First-principles data

Task: estimate the r2SCAN+rVV10 result for C8H11FeO5 [P21/m].
Answer: formation energy per atom -0.57 eV atom⁻¹

Task: estimate the DFT (r2SCAN) result for La2Ag3Au2 [C2/m, no. 12].
Answer: single-crystal elastic constant C44 25.2 GPa, single-crystal elastic constant C55 20.4 GPa, single-crystal elastic constant C66 34.3 GPa, single-crystal elastic constant C15 -3.8 GPa, single-crystal elastic constant C25 -7.4 GPa and single-crystal elastic constant C35 4.1 GPa